1. TeAsI [C2/m]: r2SCAN+D3(BJ) bulk modulus 22 GPa
2. cesium iridium bromide (Cs2IrBr5) [P4/mmm]: DFT (LDA) density of states within about 0.2 eV of the Fermi level 0.758 states/eV per atom
3. silicon dioxide [P6322], -3% uniaxial strain along [1-100], other dimensions held: TM electron effective mass 0.57 electron masses; vs lab value: SiO2 (amorphous): electron mass = 0.5 m_e (film, tunnelling effective mass, thermally grown thin oxide, Fowler-Nordheim tunnelling)
4. cesium indium cadmium chloride (CsInCdCl6) [P312], on the lattice of CsGaCdCl6: DFT (r2SCAN) mean distance to the nearest neighbour 2.627 Å, mean distance from the In site to its 6 nearest neighbours 2.521 Å
5. hafnium tin oxide (HfSn3O8) [C2/m]: revTPSS (remark: doubtful: it includes the strain energy of another functional's geometry) formation energy -2.22 eV per atom
6. V4CrIr5 intermetallic [P4/mmm]: MACE-MPA-0 (machine-learned potential) shear modulus (Hill average) 123.5 GPa, Young's modulus (Hill average) 321.6 GPa, elastic constant C11 478.7 GPa, elastic constant C12 111.8 GPa, elastic constant C13 205.9 GPa, elastic constant C33 426.1 GPa
7. C2CdN2Se2 [P21/c]: r2SCAN+D3(BJ) volume 20.1 Å³ per atom
8. BaBi2 intermetallic [Cmcm]: DFT-PBEsol formation energy -0.68 eV per atom